Calculated properties

compound & symmetry & system & theory & remark & result \\
\hline
single Zr-for-Co substitution 0.7 Å under the terminating Si plane of CoSi2(111) & - & - & BEEF-vdW on rescaled rev-vdW-DF2 geometries & the same calculation in rev-vdW-DF2 missed its lab check on pure metals; the thin clean slab is slightly more stable with its upper planes slid & substitution energy of Zr for Co relative to solid Zr and ferromagnetic bulk Co 0.65 eV \\
the aqueous equilibrium [Ru(C2H7NO)(H2O)4]³⁺ ⇌ [Ru(C2H6NO)(H2O)4]²⁺ + H⁺ & - & ligand, in any protonation state: ethanolamine & LC-ωPBE-D3(BJ)/SMD//B3LYP-D4 with no outer waters and a literature proton hydration energy & the same calculation in ωB97M-V/SMD missed its lab check; the method's mean absolute error on like measurements is 4.1 log units & dissociation constant (pKa, 25 °C) -3.7 \\
amorphous mixed oxide of indium, gallium and zinc in the atomic proportions 2:2:1 & - & H atom (neighbours Zn at 1.76 Å (which has 5 O), In at 1.83 Å (5 O); nearest O at 2.23 and 2.40 Å) at interstitial H (charge -1; as H on metal; nearest metals Zn at 1.8 Å, In at 1.8 Å, Ga at 2.5 Å, Ga at 3.1 Å and In at 3.2 Å) & r²SCAN & such values missed their lab check, which had only other elements; a learned potential made the glass; usually not the lowest form at this charge & electric quadrupole coupling constant C_Q of the ²H nucleus 0.052 MHz; electric field gradient asymmetry parameter 0.62 \\
amorphous hydrogenated silicon carbonitride (a-SiCN:H) containing 39 at.% hydrogen (Si36N22C28H54 model) & - & one Ar atom, at the limiting constriction of one cell, ringed by 13 Si, 10 C and 3 N atoms, centre 1.73 Å from the nearest atom of the unperturbed matrix, nearest contact Ar–H at 2.40 Å & r2SCAN+rVV10 & the glass is a bond-switching model; the top is approximate, as no saddle converged & site-to-site jump distance across the barrier 5.2 Å; max net atomic shift over the hop (glass atoms only) 0.1 Å; migration energy Em for that individual jump from its shallower side, computed with coarser settings 0.80 eV; single-jump Ea from the more stable side (coarser settings) 0.83 eV \\
Ti-doped monoclinic HfO2 (P21/c) with 6.25% of cation sites substituted & - & coherent with the (111) plane of the polar phase at 0% biaxial strain, in its own most stable orientation, one SQS supercell (Hf30Ti2O64) & r2SCAN+rVV10 & the monoclinic phase is strongly distorted & crystal volume per cation-sublattice site 34.63 Å³; average biaxial film stress σf (compressive negative) 2.3 GPa \\
tantalum & Im-3m & unsupported nanowire of diameter 0.98 nm with its axis along [111], made, 12 atoms/cell & r²SCAN & magnetic here, unlike the bulk, perhaps spuriously & mean bond-length relaxation (d_relaxed − d_ideal)/d_ideal from the ideal cut -2.8 %; largest center-to-center distance between atoms across the nanowire 7.7 Å \\
bare Ag(111) & - & ordered monolayer of the carboxylic acid C13H26O2 (R-COOH → RCOO* + ½ H2, R = dodecyl), 3.97 molecules per nm², 2 per cell & optB88-vdW on rev-vdW-DF2 geometries & not checked against measurements & ΔE_rxn per molecule (vs uncoated surface + gas, negative if favourable) -1.70 eV \\
gas-phase reaction CuCl(PF3) → CuCl + PF3 & - & - & ωB97M(2)//PBE0-D3(BJ) & this method missed its lab check & DH_298 (bond dissociation enthalpy) 175.5 kJ/mol \\
polar orthorhombic zirconia & - & Al-for-Zr substitution (AlZr) & r²SCAN & - & shortest Al–O separation, defect charge +1 1.83 Å; Al off-site displacement, q = +1 0.45 Å \\
[Fe(C3H4N2)(H2O)5]³⁺(aq) & - & octahedral, sextet, ligand bound by 1 ring N, protonated at ring N; ligand, in any protonation state: pyrazole & B3LYP-D4/C-PCM with no outer waters & - & O–H bond length for the most positively charged H 0.974 Å; ZPE 517.6 kJ/mol; coordination number of iron 6 \\
Mg3Pt2Al & Fd-3m & r2SCAN structure & r2SCAN + Boltzmann transport with a constant mean free path & this method missed its lab check; the bands' parts of the mean Hall coefficient nearly cancel, so unequal scattering could change even its sign & apparent Hall density at T = 295 K based on the magnitude of the average RH 7.58 ×10²² cm⁻³; μH/λ at 295 K (mean free path λ in nm) 0.459 cm² V⁻¹ s⁻¹ \\
the aqueous cleavage of the Si-Ge bond of SiH(GeH3)2-GeH3 (a cluster model of SiGe) by F⁻ & - & 3 further explicit waters, etchant at 1 mol/L, associative path & PBE0-D3(BJ)/SMD//B3LYP-D4 & this method missed its lab check; the change with temperature is unreliable; ωB97M-V's barriers for Ge and SiGe are far above those from measured etch rates & log10 k (Eyring, per bond, k in s⁻¹, 80 °C, 1 M etchant) -4.0 \\
C on an interstitial site of the asymmetric 48.9° Σ51 grain boundary (1 -4 0)/(-10 -2 7) in bcc Mo & - & 123 sites prescreened with a machine-learned potential, this one at rank 37 from the most stable, 0.81 solute atoms per square nanometre & r²SCAN & the solute changed the boundary's structure & minimum C-Mo distance 2.08 Å; QTAIM (Bader) atomic charge of the C solute -1.54 e; Voronoi volume of the C solute 10.2 Å³ \\
fcc copper & - & interstitial C (C_i), in the lowest-energy configuration along its migration path & GGA-PBEsol & this method missed its lab check & triply degenerate eigenvalue of the elastic dipole tensor (> 0 for dilatation of the crystal) 9.3 eV \\
process FeCl3(g) + e⁻ → FeCl2(g) + Cl⁺(g) + 2e⁻ & - & - & ωB97M-V//ωB97X-D3(BJ) & not checked against measurements & thermochemical reaction threshold ΔE(0 K) 15.13 eV \\
formation of the W(CO)2⁻ product ion from gas-phase W(CO)2(NH3)⁻ by NH3 loss & - & - & ωB97M-V//ωB97X-D3(BJ) & not checked against measurements; spin-contaminated & D(0 K) 0.60 eV \\